Computed values

rev-vdW-DF2 predicts that an ordered monolayer of the silanetriol C18H40O3Si (O-H* + R-Si(OH)3 → O-Si(OH)2R* + H2O, R = octadecyl) on hydroxylated wurtzite ZnO(0001), with 5.6 bridging OH per nm² (3.7 molecules per nm², 2 per cell) (remark: this kind of calculation missed its lab check; the polar slab has an unscreened field; the silanes aren't cross-linked; protons moved, so the layer isn't quite the equation's product; includes a rearrangement of the surface) has a SAM thickness (uncoated surface's top atom to molecules' top atom, H atoms excluded) of 16.8 angstrom. r2SCAN+rVV10//rev-vdW-DF2 gives the reaction Co(acac)2* → Co(CH3C(O)CC(CH3)O)(acac)* + H* on Co/Si-terminated CoSi2(110) (acac: acetylacetonate) (remark: the same calculation in rev-vdW-DF2 missed its lab check; may be bound too weakly, as this method favours another spin) an activation energy from the adsorbed reactant of 1.43 eV and a TS energy vs. gas-phase reactant of -1.80 eV. r2SCAN ΔSCF predicts that a Ga atom (neighbours O at 1.83, 1.84, 2.00 and 2.18 Å; H at 1.63 Å; nearest metal Ga at 2.93 Å; 1.63 Å from the defect) at an O vacancy holding two H (charge 0; as two H on metals; the missing O was bonded to 2 Ga and 1 Zn; nearest metals Zn at 1.7 Å, Ga at 2.3 Å, Ga at 2.3 Å, Zn at 3.4 Å and Ga at 3.4 Å) in non-crystalline Ga-Zn oxide of metal composition Ga:Zn = 1:2 (remark: not checked against measurements; a learned potential made the glass) has a Ga 2p binding energy relative to the average for gallium in the defect-free film of 0.05 eV. r2SCAN ΔSCF predicts that a vacancy on the As sublattice neighboring Sn replacing Ga (VAs–SnGa) in ZB gallium monoarsenide (charge 0, atom: Sn with 3 As at 2.68 to 2.72 Å, part of the defect) (remark: such values missed their lab check, which had only other elements; one k-point can split like atoms by about 0.3 eV) has a Sn 3d core-level binding energy shift relative to substitutional Sn on the Ga site in charge state +1 of -1.11 eV, a Sn 3d BE shift due to initial-state effects, relative to the Sn-on-Ga defect at q = +1 of -1.10 eV and a final-state component of the Sn 3d CLS (vs. Sn_Ga with q = +1) of -0.01 eV. PBE0-D3(BJ)//ωB97X-D3(BJ) gives the gas-phase dissociative ionization e⁻ + Co(CO)2(NO)(SMe2) → Co(CO)2(SMe2)⁺ + NO + 2 e⁻ (remark: not checked against measurements) a thermochemical threshold Eth(0 K) of 8.00 eV. r2SCAN+rVV10 gives the etch step Br2(g) → Br (on 1 O) + Br (on 1 Zr) (Br2 breaking its Br-Br bond) on bare (-111)-oriented monoclinic ZrO2 surface (1.33 nm² surface cell) a scissile Br–Br bond length in the transition-state geometry of 3.19 angstrom. r2SCAN+rVV10 gives the reaction La-O + H2 → La-H + H-O of one molecule with one La-O bond in amorphous LaAlO3 (at one 2.5 Å bond picked as typical, with the attacked La bonded to 8 O, and the leaving O to 1 Al and 3 La at angles of 92°, 98° and 104° to the bond, with the molecule beside it, before it reacts) (remark: a learned potential made the glass; other bonds change too) a QTAIM charge of the attacked La center of 2.13 e, an AIM charge on the departing oxygen atom of -1.52 e, a Bader charge on the attacking H atom of the molecule of -0.02 e and a net Bader charge on the transferring H of -0.01 e. r2SCAN+rVV10 predicts that HNMe2 adsorbed on α-cristobalite SiO2(101) with 4.9 OCH3 per nm² (molecular adsorbate, areal density 0.61 nm⁻²) (remark: distant slab atoms move, so it may depend on the cell's size) has an energy cost of deforming the surface to its adsorbed geometry of 0.07 eV, a ΔE_def of the adsorbate of 0.00 eV, an interaction energy between the distorted adsorbate and distorted surface of -0.48 eV and a nonlocal vdW term of the adsorption energy of -0.24 eV. r2SCAN+rVV10 gives the etch step F2(g) → 2 F (together on 1 Hf), with the surface's Hf-O and O-O formed, and O-Hf parted (F2 breaking its F-F bond) on bare amorphous HfO2 (1.19 nm² cell) (remark: not checked against measurements; one patch of a glass that a learned potential made; other bonds change too) a reaction energy ΔEr from the isolated reactants to the product of -3.97 eV. RPBE//rev-vdW-DF2 predicts that the reaction acac* → CH3C(O)CHC(CH2)O* + H* on Al-terminated NiAl(100) (acac: acetylacetonate) (remark: not checked against measurements) has a reaction energy with each species adsorbed separately of -0.76 eV. ωB97X-D3(BJ) gives the reactant complex of the gas-phase protolysis MoO2I2 + (CH3)3CNH2 → MoO2((CH3)3CNH)I + HI (spin singlet) a r_H–I (bond formed during the reaction) of 2.73 angstrom and a Mayer bond order of the H–I bond formed in the reaction of 0.03. DD-r2SCAN gives Pd on Sn's site in rutile SnO2 (P42/mnm) (net spin 1 μB at charge +1 and 0 μB at charge 0) (remark: the carrier changes its orbital on the way; from an extrapolated curve; such barriers missed their lab check, and real ones can be far lower) a hole capture barrier Eb (classical, CCD, initial charge state q = 0) of 0.01 eV. r2SCAN+rVV10 gives the band of the C-H stretch of CH3 bonded to N (the 3rd highest in wavenumber of 6 such; one mode per cell) at the reacting site after the step Hf(NMe2)4 → Hf(NMe2)3* + NMe2* on clean AlN(10-10) slab (cell area 0.9 nm²) (remark: the product may have lower forms) a bond length averaged over the stretching bonds of 1.092 angstrom and a Cartesian interatomic force constant along the bond of 29.7 eV/Å². LAK on r2SCAN geometries predicts that an In atom (bonded to 6 O; 3.98 Å from the defect) at an O vacancy holding one H (charge -1; as H on metal; the missing O was bonded to 2 In and 1 Ga; nearest metals In at 1.9 Å, Ga at 1.9 Å, In at 2.4 Å, Zn at 2.6 Å and Zn at 3.3 Å) in amorphous In-Ga-Zn oxide (In:Ga:Zn = 2:1:3) (remark: such values missed their lab check, which had only other elements; a learned potential made the glass; it may ionize in a larger cell; metals trap two of the electrons, and in HSE06 such forms are almost never as stable as charge +1; the sign means little, as η is near 1) has a quadrupole coupling constant C_Q of ¹¹⁵In of -326 MHz. r2SCAN meta-GGA gives diffusion of the pair of substitutional As and a vacancy on Si sites along the (101) twin boundary in MnP-type NiSi (remark: not checked against measurements) a point-defect segregation energy from bulk NiSi (negative if exothermic) of -0.05 eV. r2SCAN meta-GGA predicts that Sc,V:HfO2, orthorhombic Pbcn, 6.25% Sc + 6.25% V on cation sites (0 GPa, Hf28Sc2V2O64 quasirandom supercell, single configuration) (remark: not checked against measurements) has a min(apc, bpc, cpc) of 4.877 angstrom, an intermediate axis length of the pseudocubic unit cell of 5.188 angstrom and a longest cell edge in the pseudocubic setting of 5.725 angstrom. r2SCAN+rVV10 predicts that the band of the free N-H stretch of hydrogen-bonded NH2 bonded to Si (the lower in wavenumber of 2 such; one mode per cell) at the reacting site before the step N-H* + N-Hf(NH2)3* → (N)2Hf(NH2)2* + NH3 (earlier: HfCl4 binds at N-H and loses Cl as HCl, then NH3 replaces the grafted group's Cl with NH2, releasing HCl (three times)) on β-Si3N4(0001) with 6.0 NH2/nm² and 6.0 NH/nm² (cell area 1.5 nm²) (remark: not checked against measurements) has an IR intensity per cell from the dynamic dipole normal to the surface of 0.2 km/mol. r2SCAN meta-GGA predicts that ZnSe (F-43m) with N replacing 3.12% of the Se atoms (6.9×10²⁰ cm⁻³) (regularly spaced neutral dopants, constrained to the pristine r2SCAN cell, no SO coupling) (remark: the same calculation in HSE06 missed its lab check) has an optical bandgap increase with EF lowered rigidly in the undoped host bands to give the same hole count of 0.272 eV, a hole optical mass from rigid-band filling of the pure host to the same carrier concentration of 0.695 m_e and a bare plasma frequency ωp of the pristine host under rigid-band p-type doping to the same carrier density of 1.17 eV. r2SCAN meta-GGA gives interfacial Pt at coincident Ru(0001)/low-quartz SiO2(0001) (O-terminated) (solute occupying the most compressed Ru site, one per 0.82 nm², surface cells matched 13:4, rotated by 13.9°, SiO2 strained -0.9% and -0.9%) (remark: not checked against measurements; an idealized interface, with no sites tried inside the SiO2) a segregation energy from substitutional solution in bulk ruthenium (negative when the solute is bound) of 0.07 eV. r2SCAN meta-GGA predicts that the bound S–vacancy pair, with the vacancy on the N site, in dititanium nitride (P42/mnm) (S coordinated by 6 Ti) has an energy quantum of the softest of the three localised sulfur vibrations with the host held fixed of 49 meV, a S LVM energy (middle of 3 modes, fixed host) of 58 meV and a vibrational quantum hν of S in a rigid host (stiffest of three modes) of 59 meV. RPBE on r2SCAN+rVV10 geometries gives a shorted metal-ferroelectric-metal structure of Pca2_1 Hf0.5Zr0.5O2(001) with Mo(110) as top and bottom electrodes (8 cation planes thick, ordered alloy, bcc Mo strained to fit the film, abrupt single-domain model, polarization counted from cubic fluorite, with Nb in place of the metal of the electrode's first plane at its top interface, at the top electrode) (remark: the same calculation in r2SCAN+rVV10 missed its lab check; includes any change in the interface's bonding) an electron barrier with polarization pointing away from the electrode minus that with it pointing toward the electrode of -0.15 eV. RPBE//rev-vdW-DF2 gives the surface reaction CH3N_ads → CH3_ads + N_ads on single-crystal Pt(111) an activation energy from the adsorbed reactant of 1.82 eV. harmonic transition-state theory on RPBE//rev-vdW-DF2 predicts that the fragmentation of Rh(100)-bound BH2OC(CF3)(CHC(CF3)(O)) into BH2 and hexafluoroacetylacetonate (hfac) adsorbates (hfac: hexafluoroacetylacetonate) has a log10 of the backward rate constant in site⁻¹ s⁻¹ at 300 °C and unit coverages of 0.4 and a log10 of the reactive sticking coefficient at 300 °C of -7.1. HSE06 hybrid DFT predicts that Ba on Sb's site in stibnite Sb2S3 (Pnma) (on the 4c site with 6 S neighbours at a mean 2.84 Å) has a closest barium–sulfur distance, charge state +1 of 3.03 angstrom, a displacement of Ba from the lattice site in charge state +1 of 0.77 angstrom, a closest barium–sulfur distance, charge state -1 of 3.06 angstrom and a displacement of Ba from the lattice site in charge state -1 of 0.59 angstrom.